[r2SCAN meta-GGA] a-In-Zn-O (cation ratio In:Zn = 1:2), O atom (bonded to 2 In and 2 Zn; 3.44 Å from the defect) at an O vacancy (charge 0; the missing O was bonded to 4 Zn; nearest metals Zn at 1.4 Å, Zn at 1.6 Å, Zn at 1.7 Å, Zn at 2.3 Å and Zn at 3.1 Å) (remark: not checked against measurements; a learned potential made the glass; with the core hole its sign may differ): initial-state contribution to the O 1s binding energy shift from the average over O atoms in the defect-free film = -0.11 eV, O 1s binding energy shift in the initial-state approximation, relative to the same atom without the defect = -0.08 eV
[optB88-vdW on rev-vdW-DF2 geometries] clean (110) facet of RuAl, ordered monolayer of the phosphonic acid C10H6F17O3P (R-PO(OH)2 → RPO3H* + ½ H2, R = 1H,1H,2H,2H-perfluorodecyl), packing density 3.19 molecules/nm², 2 per supercell (remark: not checked against measurements; r2SCAN+rVV10's magnetism here may be an artefact; noisy by about 0.05 eV): Φ_bare = 4.92 eV
[PBEsol (partly with r2SCAN force constants) + T-matrix and Boltzmann transport] zincblende GaSb, Na_Ga defect, 1×10²⁰ cm⁻³ defects in the -2 charge state, Na displaced on relaxation into an interstitial–vacancy-like pair, without phonon–carrier scattering (remark: the same calculation in r2SCAN missed its lab check on dopants that give free carriers; the defect's scattering is probably a little low; from a small supercell, whose images affect the defect strongly; the host's gap nearly or wholly closes in this functional): κL (300 K, defect IFC perturbation only) = 9.47 W m⁻¹ K⁻¹
[HSE06 hybrid DFT] ferroelectric orthorhombic HfO₂, Ta_Hf defect, charge -1, spin 1, about C1 symmetry, nucleus: Hf with 7 O at 2.05 to 2.26 Å, 3.51 Å from the atom with the most spin (remark: the electron may be partly the host's own): ∫(ρ↑ − ρ↓) dV over the atom's Voronoi cell = 0.007 electrons, Nd↑ − Nd↓ in the atom's PAW sphere = 0.005 electrons
[rev-vdW-DF2] clean rhodium (111) surface, ordered monolayer of the carboxylic acid C5H10O2 (R-COOH → RCOO* + ½ H2, R = butyl), packing density 5.36 molecules/nm², 1 per supercell: number of gauche dihedrals in the tail chains = 0 per cell, mean number of surface anchoring bonds = 2 per molecule, average O–Rh bond length (molecule–surface) = 2.08 Å
[optB88-vdW//rev-vdW-DF2] cyclo[CCCH2CH2CCCHCH] adsorbed on Ir(100) (remark: the same calculation in rev-vdW-DF2 missed its lab check): formation energy ΔEf with respect to gaseous CH₄ and H₂ = 7.07 eV
[rev-vdW-DF2//r2SCAN+rVV10] I adsorbed on clean Ru(0001), coverage 7.9 nm⁻², reaction HI(g) → I(surface) + 1/2 H2(g), in-plane supercell area: 0.76 nm2 (remark: r2SCAN+rVV10 missed its lab check): avg. reaction energy, zero to current coverage = -1.66 eV
[HSE06 hybrid DFT] β-Ga₂O₃ in C2/m, monoclinic, Hg_Ga defect, charge 0, spin 1/2, on the Ga site with 6 O at a mean 2.00 Å, about C1 symmetry, nucleus: O with 3 Ga at 1.88 to 2.13 Å and 1 Hg at 2.15 Å, 2.15 Å from the atom with the most spin: ¹⁷O principal hyperfine coupling constant (smallest in magnitude) = -11.7 MHz, intermediate-magnitude principal value of the ¹⁷O hyperfine tensor = -11.8 MHz, principal component of A(¹⁷O) with the largest absolute value = -118 MHz, core contribution to the ¹⁷O Fermi contact term = 30.4 MHz
[PBEsol ΔSCF on r2SCAN+rVV10 geometries] bare Cu(111), C atom (in CH3; bonded to 3 H, and to 3 Cu of the surface) of the adsorbed product of the step InMe3 → InMe2* + Me*, coverage 1.14 per nm² (remark: not checked against measurements; the product may have lower forms): C 1s CLS (ref.: C bonded to 3 H and In in InMe3 gas, WF of adsorbate-free surface added) = -0.81 eV
[RPBE ΔSCF on r2SCAN+rVV10 geometries] bare Mo(110) surface, surface Mo atom (bonded to 10 Mo, and to Ti of the adsorbate; level with the adsorbate-free surface's top heavy atom; one of 2 alike) beside the adsorbed product of the step Ti(NMe2)3* → Ti(NMe2)2* + NMe2* (earlier: Ti(NMe2)4 dissociates at its bond to NMe2), adsorbed at an areal density of 0.89/nm² (remark: its lab check passed, but had no case like this; the product may have lower forms): Mo 3d5/2 binding energy (referenced to the Fermi level, calibrated to one measured line) = 227.49 eV, binding energy offset of the molybdenum 3d5/2 photoemission peak from the substrate's own peak = -0.41 eV
[r2SCAN-D4//ωB97X-D3(BJ)] pre-reactive complex for the protonolysis reaction ScBr₃ + PH₃ → Sc(PH₂)Br₂ + HBr in the gas phase, singlet spin state (remark: not checked against measurements): enthalpy minus the summed enthalpies of the isolated reactants, all at 298 K = -92.5 kJ mol⁻¹
[rev-vdW-DF2] α-quartz SiO2(10-10) with 7.6 vicinal silanols per nm², ordered monolayer of the silanetriol C12H28O3Si (O-H* + R-Si(OH)3 → O-Si(OH)2R* + H2O, R = dodecyl), packing density 3.82 molecules/nm², 1 per supercell (remark: this kind of calculation missed its lab check; such tilts were far too large; the silanes aren't cross-linked): chain tilt angle from the surface normal = 48 °
[ωB97M-V/SMD//B3LYP-D4] Ge wet-etch step modeled by Ge-Ge cleavage of the Ge(GeH₃)(OH)F-GeH₃ cluster with HF in water, 1 M etchant, 3 more waters treated explicitly, associative channel (remark: this method missed its lab check): electronic energy of the reactant complex relative to the isolated reactants = -36.0 kJ mol⁻¹, electronic energy of TS1 (Ge–F bond formation and H transfer) relative to the separated reactants = -22.3 kJ mol⁻¹, Eel(INT1, adduct) − Eel(separated reactants) = -23.7 kJ mol⁻¹, ΔE‡_elec (separated reactants → TS2, Ge–Ge bond rupture) = 84.4 kJ mol⁻¹, relative electronic energy of the second intermediate (bond cleaved, new group at the center, separated reactants set to zero) = 77.5 kJ mol⁻¹, electronic energy of the third saddle point (H transfer) relative to the separated-reactant limit = 80.2 kJ mol⁻¹
[PBEsol ΔSCF on r2SCAN geometries] h-BN in P6₃/mmc, hexagonal, (C_B + N_B) complex, at the measured lattice, charge -1, atom: C with 3 N at 1.28 to 1.42 Å, part of the defect (remark: such values missed their lab check): C 1s BE shift referenced to the carbon-on-nitrogen defect with charge -1 = 5.55 eV
[PBEsol on r2SCAN geometries] RhSi in Pnma, orthorhombic, Pd diffusion by exchange with a vacancy, at a Rh lattice site with a paired Rh vacancy, cell axes ordered b < a < c, rich limits bounded by the pure elements or by spontaneously forming vacancies, no competing compounds included (remark: the same calculation in r2SCAN missed its lab check; an upper bound; diffusion in real samples may be far faster): Rh-rich activation energy for diffusion via equilibrium vacancies = 5.74 eV, Si-rich activation energy for diffusion via equilibrium vacancies = 3.97 eV
[r2SCAN with HSE06 band edges] ordered ZnSe₀.₂₅S₀.₇₅ in P-43m, cubic, As_Zn defect, ordered alloy: zero-phonon line for hole capture in charge state 0 = 1.84 eV, reorganisation energy λ for hole capture by a centre of charge 0 = 0.71 eV, mean phonon energy ħω for hole capture at q = 0 = 17 meV, Huang–Rhys factor (lower bound) for hole capture in the 0 charge state = 41.2, classical NMP hole-capture barrier (initial charge state 0) = 0.45 eV, free-to-bound emission linewidth at 300 K (hole capture in charge state 0) = 0.46 eV
[ωB97M-V//ωB97X-D3(BJ)] gas-phase conversion of CrO₂Cl₂ to CrO₂(CH₃O)Cl via protonolysis by CH₃OH with release of HCl (remark: this method missed its lab check on transition metals' reaction enthalpies): enthalpy of reaction at 298 K = -8.1 kJ mol⁻¹, reaction free energy ΔG at 100 °C and 1 bar = -4.4 kJ mol⁻¹, reaction free energy ΔG at 200 °C and 1 bar = -3.0 kJ mol⁻¹, reaction free energy ΔG at 300 °C and 1 bar = -1.8 kJ mol⁻¹, reaction free energy ΔG at 400 °C and 1 bar = -0.5 kJ mol⁻¹
[r2SCAN+rVV10] β-Si₃N₄(0001) with 6.0 × 10¹⁴ Cl/cm² and 6.0 × 10¹⁴ NH/cm², etch step (*N)2(*NH)SiCl + HCl(g) → (*N)(*NH)SiCl2 + *NH (HCl breaking the Si-N back bond (to *N)), lateral cell size: 1.50 nm² (remark: this method missed its lab check on barriers; a higher saddle may lie on the way; the product is barely a minimum; the saddle covers only a later part of the step; the saddle covers only part of the step; the saddle may be that of another motion): backward activation energy Ea,b = 0.01 eV
[HSE06//r2SCAN+rVV10] structurally rearranged, initially clean (001) face of monoclinic ZrO₂ that has adsorbed 0.9 HCl molecules per square nanometer, reaction HCl(g) → HCl(surface, split or whole), in-plane supercell area: 1.07 nm2 (remark: not checked against measurements): avg. reaction energy, zero to current coverage = -2.41 eV
[DD-PBE0 on HSE06 geometries] quartz-type GeO₂, (F_O + Y_Ge) complex, charge -1, spin 1/2, about C1 symmetry, nucleus: O with 2 Ge at 1.74 to 1.79 Å, 1.79 Å from the atom with the most spin (remark: this charge is never the stable one): a_iso(¹⁷O) = -93.5 MHz, ¹⁷O dipolar hyperfine coupling T (A∥ = a_iso + 2T) = -24.3 MHz, nuclear quadrupole coupling constant of ¹⁷O = -6.84 MHz, ∫(ρ↑ − ρ↓) dV over the atom's Voronoi cell = 0.144 electrons
[optB86b-vdW] HfSe₂-supported SnSSe layer (Se-Sn-S bottom to top) in AbC AbC registry, stacking sequence read from the bottom up, capital letters denote anions, lattice-matched by strain (remark: not checked against measurements): VBM relative to the vacuum level above = -6.021 eV, E_CBM w.r.t. the vacuum above the top surface = -5.650 eV
[HSE06 on r2SCAN geometries] P63mc ZnO containing 1.2×10²¹ cm⁻³ of Bi_Zn substitutional defects (2.78% of Zn sites), periodically repeated neutral dopants, lattice constants fixed at the undoped r2SCAN values, no SOC (remark: this method missed its lab check): EF − EV = 3.673 eV, absorption-edge blueshift = 1.304 eV, electron Drude effective mass = 0.486 m₀, ħω_p = 1.83 eV
[DD-PBE0 on HSE06 geometries] HfZrO4 in Pc, Al on Zr's site next to N on O's site, polar orthorhombic phase, Hf and Zr in alternate (001) planes, charge -1, spin 1/2, on the O site with 1 Hf and 2 Zr at a mean 2.11 Å, about C1 symmetry, nucleus: O with 2 Hf at 2.12 to 2.27 Å and 2 Zr at 2.14 to 2.28 Å, 2.91 Å from the atom with the most spin: a_iso(¹⁷O) = -6.49 MHz, ¹⁷O dipolar hyperfine coupling T (A∥ = a_iso + 2T) = -3.07 MHz, nuclear quadrupole coupling constant of ¹⁷O = -0.97 MHz, ∫(ρ↑ − ρ↓) dV over the atom's Voronoi cell = 0.019 electrons
[TASK] Ga vacancy near the interface between SiO₂ and GaN(1-100), 6.2 Å deep in GaN, measured from interface 2, 4-fold coordinated by N (remark: one site in one model; shallow levels aren't counted; a broken-symmetry spin state): equilibrium charge state with EF = E_VBM of GaN = 1 e, favored charge state under n-type-limit conditions, EF = EC of GaN = -3 e
[ωB97M-V/SMD//B3LYP-D4] the second transition state in the aqueous oxidation of the Si-H bond of Si(SiH3)2F-H (a cluster model of silicon) by peracetic acid with HF, 3 further explicit waters, etchant at 1 mol/L, its parts already together, multistep oxidation; at this point: H-O forms, Si-H breaks, O-O breaks and 2 H transfers: bond order (Wiberg) of the Si–H linkage to the departing fragment = 0.59, IAO atomic charge at the Si centre = 0.84 e, partial charge on the leaving hydrogen from intrinsic atomic orbital analysis = -0.17 e
[r2SCAN-D4 on a saddle from the learned potential OrbMol-v2] gas-phase conversion of Ta(CH₃)₃Cl₂ to Ta(NH₂NH)(CH₃)₃Cl via protonolysis by N₂H₄ with release of HCl (remark: not checked against measurements; DFT didn't confirm this saddle): TS electronic energy relative to the isolated reactants (singlet surface, step 1 of 2) = -13.8 kJ mol⁻¹
[r2SCAN+rVV10] hydroxylated TiO₂ (anatase) (001), 4.7 terminal OH/nm^2, reaction O-Ti(OMe)3* + H2O → O-Ti(OH)(OMe)2* + MeOH (co-reactant's ligand exchange; following O-H* + Ti(OMe)4 → O-Ti(OMe)3* + MeOH; the grafted Ti is bonded to one O and one OH of the surface), 1.28 nm² simulation cell (remark: the saddle covers only a later part of the step): ZPE correction to the activation barrier, relative to the adsorbed state = -0.07 eV, zero-point correction to ETS, with the separated reactants as the zero of energy = 0.05 eV
[r2SCAN+rVV10] hydrogen-free silicon oxycarbide glass with 9 atomic percent carbon (simulated as Si₄₂C₁₀O₆₄), reaction Si-C + CH3OH → Si-OCH3 + H-C of one molecule with one Si-C bond, Si–C 1.93 Å, one bond taken as typical, target Si linked to 2 O and 2 C, outgoing C linked to 4 Si at 109°/113°/117° to the bond (remark: the glass is a bond-switching model): zero-point energy correction to the transition-state energy relative to the free gas and the empty glass = -0.03 eV
[rev-vdW-DF2] a bilayer of BiTeI (Te-Bi-I from the bottom) in AbC BaC stacking, sites lettered from the bottom, anions in capitals (remark: not checked against measurements): VBM relative to the vacuum level above = -6.069 eV, E_CBM w.r.t. the vacuum above the top surface = -4.887 eV
[HISS] an O vacancy with added Cl near the interface of SiO2 on Si0.75Ge0.25(001) strained to Si, 0.3 Å into the Si0.75Ge0.25 from interface 1 (remark: one site in one model; not checked against measurements): detachment energy of chlorine as a free atom, with the charge state staying at 0 = 2.23 eV, binding energy relative to an isolated Cl atom (positive if bound) with the Fermi level at the valence band maximum of Si₀.₇₅Ge₀.₂₅ = 3.36 eV, energy cost of removing the bound Cl as a free atom with EF at mid-gap of Si₀.₇₅Ge₀.₂₅ = 2.77 eV, Cl removal energy referenced to the free atom at EF = Ev + Eg of Si₀.₇₅Ge₀.₂₅ (positive if bound) = 2.26 eV
[HSE06 hybrid DFT] interstitial hydrogen close to the interface between Al₂SiO₅ and GaN(0001), N-face (000-1) GaN/amorphous Al₂SiO₅ interface 2, 2.8 Å on the a-Al₂SiO₅ side, bonded to 1 O in charge state +1, to 1 Al in charge state -1 (remark: one site in one model; its depth differs with its charge): M_tot (spin) for charge state +1 = 0.00 μ_B, shortest bond length of the H atom, to O, charge state +1 = 0.959 Å, IAO charge of the H atom, charge state +1 = 0.41 e
[HSE06 hybrid DFT] an O vacancy near the interface of orthorhombic HfO2(100) on amorphous SiO2, 5.8 Å into the orthorhombic HfO2 from interface 1, total charge 0, reaction: among the atoms of the O vacancy + H2, a step that breaks Hf-H and forms Hf-H and Hf-H (remark: one path at one site in one model; a more direct path may be much lower; a doubtful saddle; no saddle lies above both ends; not checked against measurements): energy of the transition state relative to the final state = 0.84 eV